Computed values

Compound & System & Theory & Remark & Result \\
\hline
Si(100)-2×1 with the dangling bond of every dimer atom saturated by one H & etch step (*Si)2(*SiH)SiH + F2(g) → (*Si)(*SiH)SiHF + *SiF (F2 breaking the Si-Si back bond; biaxially strained by +2%), 1.23 nm² surface cell & HSE06-D3(BJ)//r2SCAN+rVV10 & its k-points omit Γ, so the gap may be too wide & calculated pre-reaction bandgap of the thin slab with surface states 2.08 eV; slab HOMO energy vs. vacuum before the reaction step -5.68 eV; energy of the lowest unoccupied state of the initial slab, referenced to vacuum -3.60 eV; calculated thin-slab E$_{gap}$ incl. surface states after reaction and desorption of any volatile product 2.23 eV; E$_{HOMO}$ − E$_{vac}$ of the slab (after the step, any gaseous product desorbed) -5.98 eV; E$_{LUMO}$ − E$_{vac}$ of the slab (after the step, any gaseous product desorbed) -3.75 eV \\
amorphous Si$_3$N$_4$ slab bearing 4.3 NH$_2$ and 4.3 NH per square nanometer of surface & etch step (*N)2(*NH)SiF + H2O(g) → (*N)(*NH)SiF(OH) + *NH (H2O breaking the Si-N back bond (to *N)), reacting Si: initial d(Si-F) = 1.61 Å, d(Si-N) = 1.70, 1.78, 1.82 Å, 1.82 Å bond broken, 1.16 nm² supercell & HSE06-D3(BJ)//r2SCAN+rVV10 & its edge-sharing tetrahedra may be unusually reactive; one patch of a glass that a learned potential made; one site of one small amorphous model; the surface is metastable, as it has a lower form & calculated electronic band gap of the product-adsorbed thin slab, with surface states included 4.69 eV \\
amorphous SiO$_2$ with a surface Si-CH$_3$ density of 4.1 nm⁻² & etch step (*O)2Si(CH3)2 + H2O(g) → (*O)Si(CH3)2(OH) + *OH (H2O breaking the Si-O back bond), fourfold-coordinated Si, initially 1.64/1.65 Å from its O neighbors and 1.84/1.85 Å from its C neighbors, 1.64 Å bond dissociates, 1.45 nm² simulation cell & HSE06-D3(BJ)//r2SCAN+rVV10 & may include the release of crowding strain; one patch of a glass that a learned potential made; one site of one small amorphous model & calculated electronic band gap of the product-adsorbed thin slab, with surface states included 6.76 eV \\
H-covered Ge(110) with one adatom bound to each topmost Ge & etch step (*Ge)(*GeH)2GeH + H2O(g) + H2O(g) → (*Ge)(*GeH)2Ge(OH) + H2(g) + H2O(g) (H2O replacing H, with a second H2O as the proton's relay), 1.36 nm² surface cell & HSE06-D3(BJ)//r2SCAN+rVV10 & its k-points omit Γ, so the gap may be too wide & calculated pre-reaction bandgap of the thin slab with surface states 2.47 eV; slab HOMO energy vs. vacuum before the reaction step -5.15 eV; energy of the lowest unoccupied state of the initial slab, referenced to vacuum -2.68 eV; calculated thin-slab bandgap (transition state, surface states included) 2.36 eV; calculated thin-slab E$_{gap}$ incl. surface states after reaction and desorption of any volatile product 2.47 eV; E$_{HOMO}$ − E$_{vac}$ of the slab (after the step, any gaseous product desorbed) -5.30 eV \\
hydrogen-terminated Si(001)-2×1 surface & reaction Si2Cl6(g) + H* → SiCl3* + SiHCl3(g) (exchange with a surface group; the two bonds swap partners) at a surface Ge atom next to Si, 2.36 nm² supercell & r2SCAN+rVV10 & its k-points omit Γ, so the gap may be too wide & calculated pre-reaction bandgap of the thin slab with surface states included 1.98 eV; calculated electronic gap of the thin slab model with its surface states in the TS structure 1.50 eV; calculated energy gap of the reacted thin slab including surface states once any gaseous product has left 1.98 eV \\
GaP (001) 2x2 with H surface termination & reaction GaCl(g) → GaCl* (adsorption of a growth species), one H on each dimer, 1.18 nm² cell & HSE06-D3(BJ)//r2SCAN+rVV10 & its k-points omit Γ, so the gap may be too wide & calculated gap of the thin slab with its surface states (before adsorption) 2.46 eV; highest occupied level of the slab (before adsorption, relative to vacuum) -5.35 eV; lowest unoccupied level of the slab (before adsorption, relative to vacuum) -2.90 eV; calculated gap of the thin slab with its surface states (with the molecule adsorbed) 2.43 eV; highest occupied level of the slab (with the molecule adsorbed, relative to vacuum) -5.44 eV; lowest unoccupied level of the slab (with the molecule adsorbed, relative to vacuum) -3.01 eV \\
H/Si(110) & neutral Al atom on Si's site, 1.25 nm² supercell & HSE06-D3(BJ)//r2SCAN+rVV10 & its electronic state is in doubt; its k-points omit Γ, so the gap may be too wide & calculated gap of the thin slab with its surface states (with Al in the third atomic layer) 0.13 eV; highest occupied level of the slab (with Al in the third atomic layer, relative to vacuum) -5.30 eV; lowest unoccupied level of the slab (with Al in the third atomic layer, relative to vacuum) -5.17 eV; calculated gap of the thin slab with its surface states (with Al in the fourth atomic layer) 0.13 eV; highest occupied level of the slab (with Al in the fourth atomic layer, relative to vacuum) -5.20 eV; lowest unoccupied level of the slab (with Al in the fourth atomic layer, relative to vacuum) -5.07 eV \\
clean Si(001)-2×1, strained by +1.5% in its plane & neutral C atom on Si's site, 2.44 nm² cell & HSE06-D3(BJ)//r2SCAN+rVV10 & its k-points omit Γ, so the gap may be too wide & calculated gap of the thin slab with its surface states (with C in the fourth atomic layer (between the dimer rows)) 0.73 eV; highest occupied level of the slab (with C in the fourth atomic layer (between the dimer rows), relative to vacuum) -5.43 eV; lowest unoccupied level of the slab (with C in the fourth atomic layer (between the dimer rows), relative to vacuum) -4.70 eV; calculated gap of the thin slab with its surface states (with C in the fourth atomic layer (under a dimer row)) 0.71 eV; highest occupied level of the slab (with C in the fourth atomic layer (under a dimer row), relative to vacuum) -5.41 eV; lowest unoccupied level of the slab (with C in the fourth atomic layer (under a dimer row), relative to vacuum) -4.69 eV \\
unterminated amorphous InGaZnO$_4$ & reaction BCl3 → BCl2* + Cl* (dissociative adsorption), 1.16 nm² supercell & HSE06-D3(BJ)//r2SCAN+rVV10 & one patch of a glass that a learned potential made & calculated pre-reaction bandgap of the thin slab with surface states included 2.99 eV; slab HOMO energy vs. vacuum before reaction -8.02 eV; E$_{LUMO}$ of the slab vs. vacuum (before the step) -5.03 eV; calculated final-state thin-slab band gap (products adsorbed, surface states included) 2.84 eV \\
AlN(0001), with NH2 on three in four of the top Al atoms and NH3 on the rest & etch step *Al + *NH2 + HCl(g) → *Al-Cl + NH3(g) (HCl turning NH2 into NH3), 1.00 nm² cell & r2SCAN+rVV10 & one edge is a state of the slab's back; other bonds change too; the polar slab has an unscreened field & calculated thin-slab E$_{gap}$ incl. surface states after reaction and desorption of any volatile product 1.80 eV \\
unterminated amorphous HfO$_2$ & reaction HfCl4 → HfCl3* + Cl* (dissociative adsorption), 1.19 nm² supercell & HSE06-D3(BJ)//r2SCAN+rVV10 & one patch of a glass that a learned potential made & calculated pre-reaction bandgap of the thin slab with surface states included 5.28 eV; slab HOMO energy vs. vacuum before reaction -7.80 eV; E$_{LUMO}$ of the slab vs. vacuum (before the step) -2.52 eV; calculated electronic gap of the thin slab model with its surface states in the TS structure 5.42 eV; calculated final-state thin-slab band gap (products adsorbed, surface states included) 5.37 eV \\
amorphous Si$_2$N$_2$O surface bearing 1.7 NH$_2$ groups, 3.4 OH groups and 3.4 NH groups per square nanometer & etch step (*NH)2(*O)SiF + HCl(g) → (*NH)(*O)SiClF + *NH2 (HCl breaking the Si-N back bond), Si site with initial bond lengths Si–F 1.59 Å, Si–O 1.64 Å, Si–N 1.69 and 1.71 Å, 1.71 Å bond cleaved, 1.18 nm² cell & HSE06-D3(BJ)//r2SCAN+rVV10 & one patch of a glass that a learned potential made; one site of one small amorphous model; the saddle covers only a later part of the step; the surface is metastable, as it has a lower form & calculated thin-slab bandgap (transition state, surface states included) 5.25 eV \\
hydroxylated monoclinic ZrO2(-111), with 4.5 bridging OH per nm² & reaction O-H* + InMe3 → O-InMe2* + CH4 (first ligand exchange), 1.33 nm² cell & HSE06-D3(BJ)//r2SCAN+rVV10 & - & calculated pre-reaction bandgap of the thin slab with surface states included 5.54 eV; slab HOMO energy vs. vacuum before reaction -7.23 eV; E$_{LUMO}$ of the slab vs. vacuum (before the step) -1.68 eV; calculated electronic gap of the thin slab model with its surface states in the TS structure 4.97 eV; calculated energy gap of the reacted thin slab including surface states once any gaseous product has left 5.11 eV; energy of the slab's highest occupied state with respect to vacuum after reaction and desorption of any gaseous byproduct -6.73 eV \\